Computed values

Within HSE06 hybrid DFT, a (10-10) slab of Fe3Ga (about 13 Å thick, with Co for the outermost Fe) is found to have a calculated band gap of 0.00 eV.
Within PBE0, Rb2AuBi (space group Cmcm) is found to have a calculated widest gap near the Fermi level of 2.019 eV and a calculated gap between filled and empty levels of 2.019 eV.
A (110) slab of Co5Pd (space group P4/mmm, tetragonal) (3.6 Å film) was studied in DFT (PBEsol), where its surface energy equals 2.52 J/m².
The (100) surface of Rh2Si (space group Pnma) (10.7 Å film) was studied in MACE-MPA-0 (machine-learned potential), where its surface energy equals 2.26 J/m².
A neutral Ge vacancy (next to 4 Pt) in Ti4Pt3NiGe4 (space group Amm2) (24-atom cell, from the pure elements) was studied in HSE06 hybrid DFT (remark: doubtful: it includes the strain energy of another functional's geometry), where its defect formation energy equals 4.14 eV.
Within SOGGA, a (10-10) slab of ordered PbSnS1.5Se0.5 (space group R-3m, rhombohedral) (4.8 Å film) (remark: doubtful: it includes the strain energy of another functional's geometry) is found to have a surface energy of 0.31 J/m².
A Co-on-Ni substitution in Ni6ScSi6 (space group P-31m, trigonal) (1 in 18) was studied in r2SCAN meta-GGA, where its density of states within about 0.4 eV of the Fermi level equals 0.523 states/eV per atom.
A Li-on-Si substitution in Ir3Si (space group I4/mcm, tetragonal) (1 in 8) was studied in HSE06 hybrid DFT (remark: doubtful: it includes the strain energy of another functional's geometry), where its substitution energy equals 2.48 eV.
Within r2SCAN meta-GGA, a (001) slab of ordered Sn0.5Ge0.5 (space group Pmma, orthorhombic) (6.2 Å film, hydrogen-capped) is found to have a calculated band gap of 0.90 eV.
The (100) surface of SrMgAg5 (space group I-4m2) (10.8 Å film) was studied in r2SCAN+SOC, where its density of states within about 0.2 eV of the Fermi level equals 0.401 states/eV per atom.
A neutral W-on-Nb antisite (site 2 of 4) in Nb4W3 (space group P1) (35-atom cell) was studied in HSE12, where its density of states within about 0.4 eV of the Fermi level equals 0.617 states/eV per atom.
HgSe3Zn2 (space group Cc, monoclinic) was studied in HSE06 hybrid DFT, where its calculated smallest direct gap equals 1.351 eV.
A Sb-on-Hg substitution (site 1 of 2) in AgHg2InS4 (space group Cm, monoclinic) (1 in 8) was studied in HSE06 hybrid DFT, where its calculated widest gap near the Fermi level equals 0.860 eV and its calculated gap between filled and empty levels equals 0.000 eV.
A neutral O vacancy defect in Ba2MgO6Se (space group Fm-3m, cubic) (40-atom cell) was studied in BLYP, where its calculated widest gap near the Fermi level equals 1.186 eV and its calculated gap between filled and empty levels equals 1.186 eV.
Within r2SCAN meta-GGA, a neutral N vacancy defect (next to 4 Mo and 2 Nb) in MoN2Nb (space group Pmma, orthorhombic) (32-atom cell, from the pure elements) is found to have a defect formation energy of 2.42 eV.
Within r2SCAN meta-GGA, a Na-on-Mg substitution in murdochite-type Mg6MnO8 (16.7% Na) is found to have a lattice constant a of 8.456 Å, a mean distance from the doped site to its 6 nearest neighbours of 2.202 Å and a change in volume per atom of 3.349 %.